First-principles data

Q: What does r2SCAN give for a Zn atom (bonded to 5 O; to 4 O without the defect; 2.44 Å from the defect) at interstitial H (charge -1; as a hydroxyl; nearest metals Ga at 2.4 Å, Zn at 2.4 Å, Ga at 2.7 Å, Ga at 2.8 Å and Ga at 2.8 Å) in amorphous ternary oxide containing gallium and zinc in a mole ratio of 1 to 1 (remark: not checked against measurements; a learned potential made the glass; metals trap two of the electrons, and in HSE06 such forms are almost never as stable as charge +1; includes a lasting rearrangement of the glass; without the cell's charged background, about 0.2 eV higher per unit of positive charge; with the core hole its sign may differ)?
A: The initial-state Zn 1s binding energy relative to the average for zinc in the defect-free film is 0.14 eV and the defect-induced initial-state shift in the Zn 1s binding energy of the same atom is -0.24 eV.

Q: What does ωB97M-V//ωB97X-D3(BJ) give for the gas-phase dissociation MoO2(NEtMe)⁺ → MoO(NEtMe)⁺ + O (remark: not checked against measurements)?
A: The ΔE of dissociation at 0 K is 5.50 eV.

Q: What does r2SCAN+rVV10 give for the reaction O-H* + SnBr4 → O-SnBr3* + HBr (first ligand exchange) on hydroxylated wurtzite ZnO(0001) surface with a bridging OH density of 5.6 nm⁻² (periodic surface cell, 1.08 nm²) (remark: the polar slab has an unscreened field)?
A: The product-state bond length of the newly formed Sn–O bond is 1.90 Å.

Task: estimate the rev-vdW-DF2//r2SCAN+rVV10 result for the reaction HF(g) → HF(surface, split or whole) on initially bare α-Al2O3(0001), after adsorbing 5.1 HF per nm² (1.37 nm² cell) (remark: not checked against measurements; a rebuilt layer, which a real surface needn't reach).
Answer: average ΔE of reaction over the coverage range from zero to the present coverage -2.16 eV and average reaction energy from 2.9 per nm² to this coverage -2.09 eV

Task: estimate the r2SCAN on r2SCAN+rVV10 geometries result for intact adsorbed EtSH on bare NiSi(010), in the setting Pnma, whose b is the shortest axis (coverage 0.89 per nm²) (remark: the thin slab distorts; the surface is metastable, as it has a lower form; at best metastable, as a reacted form is lower).
Answer: Φ (with adsorbate) 3.88 eV

Q: What does ωB97M-V/C-PCM//B3LYP-D4 give for the aqueous reaction H3PO4 + Ga(OH)2(NHGa(OH)2(H2O))(H2O) → P(O)(OH)2(OGa(OH)2(H2O)) + Ga(OH)2(NH2)(H2O) (1 M in pure H2O, no dissociation, no explicit solvent waters) (remark: checked against only a few measurements)?
A: The Gibbs free energy of reaction at 25 °C is -45.3 kJ/mol.

Q: What does r2SCAN+rVV10 give for an O vacancy near the interface of amorphous HfO2 on amorphous InGaZn4O7 (1.0 Å into the amorphous HfO2 from interface 1, total charge 0, reaction: the O vacancy + H2 → 2 H on its cations) (remark: one path at one site in one model; not checked against measurements)?
A: The initial-state energy relative to the isolated neutral site and gas-phase H2 is 0.27 eV, the energy of the transition state with respect to the neutral site plus free H2 is 0.34 eV and the formation energy of the final state from the neutral site and gas-phase H2 is -1.20 eV.

Q: What does BEEF-vdW on rescaled rev-vdW-DF2 geometries give for Hf in place of one Si atom 3.1 Å below the Ni-terminated δ-Ni2Si(100) surface (axes b < a < c) (remark: the same calculation in rev-vdW-DF2 missed its lab check on pure metals; the clean slab may be magnetic; metastable, as a structure with a displaced host atom lies lower)?
A: The Hf_Si defect formation energy with chemical potentials from solid Hf and solid Si is 0.91 eV.

Task: estimate the rev-vdW-DF2 result for the reaction 4 MoOCl3(g) + 4 CO(g) → Mo(s) + 3 MoCl4(g) + 4 CO2(g) (remark: this method missed its lab check, putting depositions too far uphill).
Answer: reaction energy (electronic) -2.79 eV, reaction free energy at 200 °C with each gas at 1 bar -1.04 eV, reaction free energy at 300 °C with each gas at 1 bar -0.73 eV and reaction free energy at 400 °C with each gas at 1 bar -0.43 eV

Q: What does ωB97X-D3(BJ) give for gaseous Zn(OH)(iPr-amd)⁺ (doublet, cation of: (N,N'-diisopropylacetamidinato)(hydroxo)zinc)?
A: The d(Zn–O) is 1.767 Å, the minimum center–ligand bond length r(Zn–N) is 2.058 Å, the maximum centre-to-ligand Zn–N distance is 2.088 Å, the nitrogen–zinc–nitrogen angle is 63 degrees, the minimum bond angle θ(N–Zn–O) is 137 degrees and the widest N–Zn–O angle is 160 degrees.

Task: estimate the HSE06 ΔSCF result for a Zn atom (bonded to 4 O at 1.88 to 2.03 Å; 1.3 Å into the amorphous HfO2 from the interface) in a stack of amorphous HfO2 on amorphous In3GaZn2O8 (remark: atoms' shifts narrowly missed their lab check; one small model of the interface; includes this model's interface dipole).
Answer: Zn 2p chemical shift from the average binding energy in the bulk-like region of the amorphous In3GaZn2O8 -0.02 eV

Q: What does rev-vdW-DF2//r2SCAN+rVV10 give for the reaction C5H7O2* + H2 → Hacac + H* at a full inhibitor layer of acetylacetone (enol) (bound by Hacac + OH* → C5H7O2* + H2O; 3.3 per nm²) on amorphous HfO2 surface with an OH density of 6.7 nm⁻² (simulation cell cross-section 1.19 nm²) (remark: r2SCAN+rVV10 missed its lab check on layers' densities and losses; one patch of a glass that a learned potential made)?
A: The net reaction energy with reactants and products at infinite separation is 2.20 eV.

Task: estimate the LAK on r2SCAN geometries result for an O atom (bonded to 1 In and 2 Ga; 2.91 Å from the defect) at interstitial H (charge +1; as a hydroxyl; nearest metals Ga at 2.5 Å, In at 2.7 Å, Ga at 2.8 Å, In at 3.1 Å and Ga at 3.2 Å) in amorphous In-Ga-Zn oxide (In:Ga:Zn = 1:4:1) (remark: such values missed their lab check; a learned potential made the glass).
Answer: C_Q(¹⁷O) 3.54 MHz

Task: estimate the r2SCAN result for interstitial H in non-crystalline Ga2O3 (number of atoms: 180, sample index: 5) (remark: a learned potential made the glass; not checked against measurements; the RPA puts such levels lower in energy).
Answer: +1/-1 charge-state transition level measured downward from the CBM (each charge at its preferred site, non-hydride configurations excluded at -1) -0.36 eV and thermodynamic (+1/-1) level measured downwards from the conduction band minimum, with the site optimized separately for each charge state -0.06 eV

Q: What does r2SCAN on HSE06 geometries give for Cr substituting for Ga in InGaZnO4 (indium gallium zinc oxide) (P2/m) (Ga and Zn ordered in rows, charge +2, spin 1/2, about Cs symmetry, nucleus: O with 1 Cr at 1.63 Å and 2 Zn at 2.16 Å, 1.63 Å from the atom with the most spin) (remark: in a test radical the isotropic part was over 25% off the all-electron value)?
A: The isotropic part of the ¹⁷O hyperfine tensor is 9.17 MHz and the A_dip(¹⁷O) (A∥ = A_iso + 2A_dip) is 5.30 MHz.

Task: estimate the HSE06 result for interstitial H in amorphous In-Zn oxide (In:Zn = 1:3) (mean over 8 sites with 1 In + 2 Zn around the hydroxyl's O) (remark: a learned potential made the glass; not checked against measurements).
Answer: lowest single-hop barrier for proton transfer to another O, charge +1 0.57 eV

Task: estimate the rev-vdW-DF2 result for SiH3SiH2 adsorbed on Ir(111) precovered with 1.9 acac per nm² (1.61 nm² cell, acac: acetylacetonate) (remark: an adsorbed state may be short-lived; only a state on top of the layer, and a chemisorbed one may have been missed).
Answer: Bader charge on the adsorbate (net) 0.01 e, work function change upon adsorption, ΔΦ 0.14 eV and wavenumber of the stiffest harmonic adsorbate mode 2158 cm^-1

Q: What does r2SCAN give for an O atom (bonded to 1 In and 2 Ga at 1.84 to 2.07 Å) (the higher in coupling of 2 such) in amorphous ternary oxide containing indium and gallium in a mole ratio of 1 to 5 (defect-free quenched configuration #1) (remark: such values missed their lab check; a learned potential made the glass)?
A: The C_Q(¹⁷O) is 5.43 MHz and the quadrupolar asymmetry parameter ηQ is 0.84.

Q: What does rev-vdW-DF2 on r2SCAN+rVV10 geometries give for one NH3 molecule in a-Si:H (10% H, H12Si108 cell) (remark: not checked against measurements; a learned potential made the glass; for the intact gas, which may also react with the glass; in some cells the gas only turns or shifts at the saddle, or the barrier is only a lower bound for its path, or a lower path may be missing, or the top is approximate, as no saddle converged, or what the saddle joins is unconfirmed, or another electronic state may be lower, or counted from a lower form of the glass)?
A: The diffusion energy barrier ΔE_diff (top of the easiest pathway through the glass, with the lowest-energy site as zero), median value for 5 cells is 3.53 eV.

Task: estimate the transition-state theory on HSE06-D3(BJ)//r2SCAN+rVV10 result for the reaction O-[C3H9Si]* + Hf(NMe2)4 → O-Hf(NMe2)3* + [C3H9Si]NMe2 (Hf(NMe2)4 = tetrakis(dimethylamido)hafnium) at a full inhibitor layer of (dimethylamino)trimethylsilane (bound by SiMe3(NMe2) + H* → SiC3H9* + C2H7N; 0.7 per nm²) on methylated amorphous SiO2 with 2.8 × 10¹⁴ Si-CH3/cm² and 1.4 × 10¹⁴ OH/cm² (SiOCH model) (1.45 nm² slab cell, gas phase at 10 Pa) (remark: not checked against measurements; an unconfirmed saddle; one patch of a glass that a learned potential made; the slab may have a lower form; with estimated vibrations).
Answer: log10(k/s⁻¹) from the adsorbed state at 250 °C -6.0

Q: What does r2SCAN give for As substituting for Al in ScAl7N8 (scandium aluminum nitride) (Cm) (ordered-alloy cell, site 2a, N coordination number 4, mean interatomic distance to these N atoms 1.91 Å)?
A: The r_min(As–N), charge state q = 0 is 1.90 Å, the As displacement from the ideal lattice site, charge state 0 is 0.08 Å, the r_min(As–N), charge state q = -2 is 2.02 Å, the As displacement from the ideal lattice site, charge state -2 is 0.51 Å, the r_min(As–N), charge state q = -3 is 2.04 Å and the As displacement from the ideal lattice site, charge state -3 is 0.74 Å.

Task: estimate the PBEsol ΔSCF on r2SCAN+rVV10 geometries result for a surface Ru atom (bonded to 6 Al and 4 Ru, and to C and Al of the adsorbate; 0.2 Å above the adsorbate-free surface's top heavy atom) beside intact adsorbed AlMe2(OiPr) on clean (110) surface of RuAl (areal coverage of 1.00 per square nanometer) (remark: its lab check passed, but had no case like this; at best metastable, as a reacted form is lower).
Answer: ΔBE(Ru 3d5/2) vs. the substrate peak 0.17 eV

Q: What does r2SCAN+rVV10 give for Ru(EtCp)2 adsorbed on bare Ru(0001) (associative (non-dissociative) adsorption at 0.99 nm⁻²) (remark: at best metastable, as a reacted form is lower in r2SCAN+rVV10)?
A: The shortest C_ads–Ru_surf bond distance is 2.36 Å, the shortest H_ads–Ru_surf bond distance is 1.97 Å, the maximum change in C–H bond length upon adsorption is 0.057 Å, the largest change in C-C bond length on adsorption is 0.051 Å and the maximum change in Ru–C bond length upon adsorption is 0.049 Å.

Q: What does PBEsol give for the step edge parallel to [1-11] between (110) terraces of WSi2 (tungsten silicide) (C11b structure, unreconstructed, one layer high, from the vicinal (2 1 -1) surface with terraces 5.9 Å wide, third lowest-energy edge termination in PBEsol at midway chemical potentials, whose least coordinated atom is W with 5 neighbours, with 1 fewer Si atom per period than the crystal and its terraces would have, for the Si atom with 7 neighbours within 3.13 Å)?
A: The atomic shift from the bulk-truncated position perpendicular to the vicinal plane (positive toward the vacuum) is -0.02 Å and the average bond length change relative to bulk is -0.3 %.